Simulation summary

We ran r2SCAN+rVV10 on NdSb2 in Cmce and found that its average partial charge on neodymium by Bader partitioning is 1.52 e and its average partial charge on antimony by Bader partitioning is -0.76 e.
When Sr15Ca4Mg in P4/mmm is calculated with DFT (r2SCAN), the average partial charge on strontium by Bader partitioning is 0.49 e, the average partial charge on calcium by Bader partitioning is -1.35 e and the average partial charge on magnesium by Bader partitioning is -2.01 e.